Computed values

Task: estimate the PBEsol+DMFT result for Co₄Ni₄N (space group I4/mmm) (+2.4% uniaxial strain along [001]).
Answer: largest long-lived d-shell local moment in the paramagnetic state 0.765 μB, largest equal-time local magnetic moment of any d shell 1.599 μB and m*/m_band 2.458

Q: What does r2SCAN0 give for diantimony triselenide (space group P3̄m1)?
A: The calculated Eg is 1.1 eV.
In the lab, Sb2Se3 (phase not stated) shows a band gap of 1.2 eV (direct, approximate).

Q: What does vdW-DF3-opt1 give for ZrTi₃Si₃Ge (space group Pm) (+3.6% shear strain between [100] and [010])?
A: The calculated Eg is 0.0 eV.

Q: What does rMS-RPBEl give for Au₃AlSbBi (space group P2₁/m)?
A: The D(E) averaged from about 0.4 eV below to about 0.4 eV above EF is 0.359 states/eV per atom.

Task: estimate the DFT-PBEsol result for Ca₂ZrTaO₆ (space group Fm3̄m).
Answer: D(E) averaged from about 0.2 eV below to about 0.2 eV above EF 0.198 states/eV per atom

Task: estimate the DFT-PBEsol result for TaNbIr₁₀ (space group C2/m).
Answer: V/N 14 Å3/atom

Task: estimate the vdW-DF-cx result for CsPdO₆Br (space group P312) (+0.75% biaxial strain in the (11-20) plane).
Answer: V/N 17 Å3/atom

Task: estimate the DFT-PBEsol result for Zn₂Sn₂BiAsSb₂ (space group P1) (-1.2% uniaxial strain along [001]).
Answer: a 6.198 angstrom, unit-cell edge length b 6.247 angstrom, c 7.541 angstrom, density ρ 6.200 g cm⁻³, mean nearest-neighbour (NN) spacing 2.573 angstrom and d_min(Sn–first shell) 2.655 angstrom

Q: What does DFT-PBEsol give for CaLaAuCd (space group F4̄3m)?
A: The ΔHf is -0.6 eV atom⁻¹.

Task: estimate the PET-OMat-S (machine-learned potential) result for WHfSiGe₃ (space group C2).
Answer: G_Hill 88.53 GPa, Young's modulus (Voigt–Reuss–Hill average) 221.2 GPa, Voigt-Reuss-Hill Poisson ratio ν_VRH 0.249, polycrystalline longitudinal sound velocity 5.036 km s⁻¹, shear sound speed (polycrystalline) 2.912 km s⁻¹ and Debye temperature ΘD from the average sound velocity 380.9 K

Q: What does DFT-PBEsol give for ZrSnSi₂O₈ (space group I4̄) (-3% biaxial strain in the (001) plane)?
A: The calculated Eg^dir is 3.220 eV.

Q: What does SevenNet-0 (machine-learned potential) give for GeSi₂ (space group P3̄m1) (+2.4% biaxial strain in the (0001) plane)?
A: The strain-induced change in total energy is 10.40 meV/atom and the average of the two in-plane principal stresses (tension taken as positive) is 3.118 GPa.